Calculated properties

Task: estimate the TASK on r2SCAN geometries result for Cl-doped anatase TiO2 (I41/amd) with 1.56% of the O sites substituted (9.1×10²⁰ cm⁻³) (periodic array of neutral dopants, at the undoped r2SCAN lattice, site symmetry m, no spin-orbit coupling) (remark: the same calculation in HSE06 missed its lab check; another form is close in energy, and other methods may prefer it).
Answer: EF − EV 3.392 eV, electron optical mass 0.973 mₑ and unscreened plasma energy ħω_p 1.14 eV

Q: What does r2SCAN give for the 10 non-hydroxyl O atoms (those within 4 Å of the defect) at interstitial H (charge +1; as a hydroxyl; nearest metals In at 2.6 Å, In at 2.8 Å, In at 2.9 Å, In at 2.9 Å and In at 3.1 Å) in amorphous In-Zn-O with In:Zn = 5:1 (remark: not checked against measurements; a learned potential made the glass; without the cell's charged background, about 0.2 eV higher per unit of positive charge)?
A: The average initial-state O 1s core-level binding energy shift relative to the same atoms in the defect-free structure is 0.15 eV.